formula; case; method; remark; result
bare monoclinic-phase HfO2 (-111) substrate; C atom (bonded to O and 2 C, and to O of the surface) of intact adsorbed acetone, coverage 0.76 per nm²; r2SCAN ΔSCF on r2SCAN+rVV10 geometries; "its lab check passed, but had no case like this; a bond of the surface opens"; C 1s BE (vs. E_vac of the adsorbate-free surface, one-point calibration to experiment) 292.71 eV
bare (0001) face of beta-Si3N4; "C atom (bonded to 3 H and C; 1.9 Å above the adsorbate-free surface's top heavy atom) of intact adsorbed Si(OEt)4, coverage 0.67 per nm²"; PBEsol ΔSCF on r2SCAN+rVV10 geometries; "its lab check passed, but had no case like this; the surface is metastable, as it has a lower form; partly dissociated, with a bond stretched by over 18%"; C 1s BE (vs. E_vac of the adsorbate-free surface, one-point calibration to experiment) 290.95 eV
clean TiN(100) surface; "C atom (in CH3; bonded to 3 H, and to Ti of the surface) of the adsorbed product of the step AlMe2Cl → AlMeCl* + Me*, coverage 0.86 per nm²"; RPBE ΔSCF on r2SCAN+rVV10 geometries; "its lab check passed, but had no case like this; the program warned about the relaxation's electronic state; the product may have lower forms"; C 1s core-level binding energy relative to EF (calibrated against one experimental peak) 282.93 eV
hydroxylated β-Ga2O3(010) surface with 5.8 terminal and 5.8 bridging OH groups per nm²; "C atom (in C4H10GaO; bonded to 3 H and C; one of 2 alike) of the adsorbed product of the step O-GaEt2* + N2O → O-GaEt(OEt)* + N2 (earlier: GaEt3 binds at O-H and loses Et as C2H6), coverage 0.73 per nm²"; r2SCAN ΔSCF on r2SCAN+rVV10 geometries; "its lab check passed, but had no case like this; the product may have lower forms"; C 1s BE (vs. E_vac of the adsorbate-free surface, one-point calibration to experiment) 290.08 eV
TiO2(101) (anatase, clean surface); "C atom (bonded to 3 H and N; one of 2 alike) of intact adsorbed HNMe2, coverage 0.86 per nm²"; PBEsol ΔSCF on r2SCAN+rVV10 geometries; -; C 1s BE (vs. E_vac of the adsorbate-free surface, one-point calibration to experiment) 291.28 eV
amorphous SiO2 with a surface OH density of 4.1 nm⁻²; "C atom (in C6H18N3Sn; bonded to 3 H and N; one of 6 alike) of the adsorbed product of the step O-H* + Sn(NMe2)4 → O-Sn(NMe2)3* + HNMe2, coverage 0.69 per nm²"; PBEsol ΔSCF on r2SCAN+rVV10 geometries; "its lab check passed, but had no case like this; one small patch, and a learned potential made the glass; the surface is metastable, as it has a lower form; the product may have lower forms"; C 1s BE (vs. E_vac of the adsorbate-free surface, one-point calibration to experiment) 291.34 eV
bare Si(100), with buckled dimers (p(2×2)); "C atom (in C4H10N; bonded to 2 H, N and C; one of 2 alike) of reacted SiH2(NEt2)2 (split into C4H12NSi (on Si) and C4H10N (on Si)), coverage 0.42 per nm²"; HSE06 ΔSCF on r2SCAN+rVV10 geometries; "its lab check passed, but had no case like this; other products may be lower"; C 1s BE (vs. E_vac of the adsorbate-free surface, one-point calibration to experiment) 290.46 eV
clean Ir(111); "C atom (in C4H12N2Ti; bonded to 3 H and N; one of 4 alike) of the adsorbed product of the step Ti(NMe2)3* → Ti(NMe2)2* + NMe2* (earlier: Ti(NMe2)4 dissociates at its bond to NMe2), coverage 0.98 per nm²"; RPBE ΔSCF on r2SCAN+rVV10 geometries; "its lab check passed, but had no case like this; the product may have lower forms"; C 1s core-level binding energy relative to EF (calibrated against one experimental peak) 285.29 eV